LiIr3 intermetallic (space group Imm2, orthorhombic), axes a < c < b | PBEsol + Boltzmann transport with electron-phonon scattering (remark: the same calculation in r2SCAN missed its lab check on Hall coefficients for a constant mean free path) | low-field Hall coefficient R0 for H ∥ a at T = 295 K 2.64 ×10⁻¹⁰ m³/C | ordinary RH at 295 K (H ∥ b, low-field limit, negative if electron-like) 1.19 ×10⁻¹⁰ m³/C | low-field ordinary Hall coefficient RH at 295 K for B ∥ c 2.77 ×10⁻¹⁰ m³/C | directional mean of the ordinary Hall coefficient for ωcτ ≪ 1 at 295 K (RH < 0 for electrons) 2.20 ×10⁻¹⁰ m³/C | μ_Hall (295 K, e-ph scattering only, from direction-averaged quantities) 15 cm²/Vs
Si-N bond-breaking reaction in wet etching of silicon nitride by aqueous F⁻ (cluster model Si(NH2)3-NH2), with 3 extra explicit water molecules and 1 M etchant, via an associative route | ωB97M-V/C-PCM//B3LYP-D4 (remark: this method missed its lab check) | reactant-complex free energy at 25 °C, referenced to the free reactants 32.4 kJ mol⁻¹ | first transition-state free energy referenced to the reactants at infinite separation (silicon–fluorine bond formation, 25 °C) 76.2 kJ mol⁻¹ | Gibbs energy change from the separated reactants to the first intermediate (adduct) at 25 °C 56.0 kJ mol⁻¹ | relative free energy of the second transition structure (H transfer) at 25 °C, with the sum of the isolated reactants set to zero 60.9 kJ mol⁻¹ | Gibbs energy ΔG of the 2nd intermediate (addition complex) relative to the infinitely separated reactants at 25 °C 44.7 kJ mol⁻¹ | ΔG‡ for Si-N bond cleavage via TS3 measured from the separated reactants at 25 °C 75.3 kJ mol⁻¹
surface reaction CCHCCH2O_ads → CCHCCHO_ads + H_ads on single-crystal Ru(10-11) | rev-vdW-DF2 | d(C–H) at the transition state for the bond being cleaved 1.46 angstrom | TS imaginary mode frequency with a frozen slab (absolute value) 706 cm-1 | net atomic Bader charges summed over the adsorbate in the transition state -1.24 e | zero-point energy correction to the forward activation energy -0.17 eV
surface reaction Ir(CH2CHCHCH2)_ads → Ir(CH2CHCCH2)_ads + H_ads on single-crystal Ir(111) | RPBE//rev-vdW-DF2 (remark: this method puts whole depositions too far uphill) | reaction energy with each species adsorbed separately 0.60 eV
Rh (space group Fm-3m), Mn migration by the vacancy mechanism, path: the lowest for long-range travel, on Rh's site, paired with a vacancy of Rh | RPBE (remark: a rival form or path lies close; the same calculation in PBEsol missed its lab check) | migration volume ΔVm = ∂Em/∂P 2.2 Å3 | lowest slope of migration energy vs. tensile biaxial strain in the (111) plane among hop orientations -66 meV/% | strain derivative of the migration barrier for biaxial strain in the (111) plane (tensile positive), maximum over orientations -39 meV/% | lowest (signed) strain coefficient of the migration energy among orientations, under uniaxial tension along [100] -98 meV/% | maximum strain derivative of the migration barrier over orientations, uniaxial stress along [100] (tensile strain positive) 30 meV/%
gaseous Mn(CO)2, name: dicarbonylmanganese | CCSD(T)//ωB97X-D3(BJ) (remark: not checked against measurements; spin-contaminated; a ground state's spin is unsure) | adiabatic electron affinity 0.62 eV
isolated system of two neutral germanium atoms, lowest state found, E(AB) − E(A) − E(B) | scalar-relativistic r2SCAN (remark: not checked against measurements) | pair potential V(r) at r = 0.25 Å 10404.0 eV | pair potential V(r) at r = 0.3 Å 6850.5 eV | pair potential V(r) at r = 0.35 Å 4514.4 eV | pair potential V(r) at r = 0.4 Å 3100.9 eV | pair potential V(r) at r = 0.45 Å 2221.4 eV | pair potential V(r) at r = 0.5 Å 1620.9 eV
gaseous InCl2(NEt2), name: dichloro(diethylamido)indium | binary-encounter-Bethe (BEB) theory on Hartree-Fock orbitals with an ωB97M-V threshold (remark: not checked against measurements) | maximum total electron-impact ionization cross section 22.1 Å² | electron energy at the ionization cross section maximum 76 eV
clean TiN(100) surface, ordered monolayer of the thiol C2H6S (R-SH → RS* + ½ H2, R = ethyl), molecular coverage 3.2 nm⁻², 2 per periodic cell | BEEF-vdW on rev-vdW-DF2 geometries (remark: this kind of calculation missed its lab check; such changes were mostly too negative) | coating-induced work function change 0.89 eV
the reaction CH3C(CH)CH* → CH3C(C)CH* + H* on Si-terminated Mo3Si(110) | harmonic transition-state theory on optB88-vdW//rev-vdW-DF2 (remark: the same calculation in rev-vdW-DF2 missed its lab check on barriers) | log10(k1/s⁻¹), forward step, T = 200 °C 5.2 | log10(k1/s⁻¹), forward step, T = 300 °C 6.5 | log10(k1/s⁻¹), forward step, T = 400 °C 7.4 | log10 of the reverse reaction rate per site in s⁻¹ at unit coverages and 300 °C 9.8
hafnium palladium phosphide Hf5Pd9P7 (space group Amm2, orthorhombic), crystal structure from r2SCAN, cell edges a, c, b in order of increasing length | r2SCAN + Boltzmann transport with a constant mean free path (remark: this method missed its lab check; the bands' parts of the mean Hall coefficient nearly cancel, so unequal scattering could change even its sign; so anisotropic that a polycrystal's value can lie far from the mean) | apparent carrier density 1/(e·abs(⟨RH⟩)) at 295 K 1.52 ×10²² cm⁻³ | Hall-effect mobility at 295 K per nm of carrier mean free path 0.755 cm²/Vs
surface-bound Ti(CH2) on aluminum-terminated Al3Ti(110) | rev-vdW-DF2 (remark: the program warned about an electronic state) | minimum Ti(ads)-Ti(surf) bond distance 2.39 angstrom | d(Ti_ads–Al_surf), shortest 2.73 angstrom | d(C_ads–Al_surf), shortest 2.11 angstrom | intra-adsorbate Ti–C bond length 2.10 angstrom | intra-adsorbate Ti–H bond length 2.07 angstrom | maximum C-H bond length within the adsorbate 1.13 angstrom